- IrPdSi (P4/nmm, tetragonal), cell parameters taken from IrNiSi: DFT (PBEsol) computed band gap 0.00 eV
- NaYIn2I6 (R3): SevenNet-l3i5 (machine-learned potential) elastic constant C44 3.60 GPa, Poisson's ratio (Hill average) 0.319, longitudinal speed of sound in a polycrystal 1.744 km/s, transverse speed of sound in a polycrystal 0.898 km/s, elastic Debye temperature 83.84 K
- Nb$_3$Pt$_2$ (P6$_3$/mmc, hexagonal), cell parameters taken from Mo$_3$Pt$_2$: DFT (PBEsol) density of states within about 0.2 eV of the Fermi level 0.803 states/eV per atom
- thortveitite-type Sc$_2$Ge$_2$O$_7$, pressurized to 3 GPa: DFT-LDA volume 11.9 Å³ per atom
- NbVO$_5$ (Cc, monoclinic), uniaxial strain ∥ [010]: +1%: DFT (PBEsol) (remark: doubtful) electron effective mass 1.70 electron masses
- Nb$_2$Co$_3$Zn$_2$ (R-3m, rhombohedral), spin polarization neglected: DFT (PBEsol) density of states within about 0.4 eV of the Fermi level 0.653 states/eV per atom, energy relative to the ferromagnetic start 12.01 meV per Co atom
- CO$_2$ (Cmce, orthorhombic): HSE06 hybrid DFT computed band gap 8.44 eV
- K$_2$Li$_4$SbAs (Pmm2, orthorhombic), (001) biaxial strain, ε = +0.75%: DD-r²SCANH computed smallest direct gap 1.788 eV, median energy of the optical transitions 4.642 eV